Calculated properties

r²SCAN+D3(BJ) run on triclinic C6H22Br4N2Sn (P-1), at 3 GPa finished: unit-cell parameter a = 6.353 angstrom, b = 7.325 angstrom, c lattice constant = 7.802 angstrom, volumetric mass density = 2.720 g/cm3, mean nearest-neighbour distance = 1.238 angstrom, shortest bond length from N to its first coordination sphere = 1.031 angstrom
HSE run on rhombohedral ordered AlAs0.375Sb0.625 (R3m), at 4 GPa finished: unit-cell parameter a = 4.152 angstrom, c lattice constant = 81.54 angstrom, volumetric mass density = 4.294 g/cm3, mean nearest-neighbour distance = 2.516 angstrom, shortest bond length from Sb to its first coordination sphere = 2.578 angstrom, longest Sb–X distance (X = first-shell neighbor) = 2.615 angstrom